First-principles data

Within DFT-LDA, rhombohedral Ga₅Al₂As₃Sb₄ (R3m) is found to have a formation energy per atom of -0.23 eV atom⁻¹.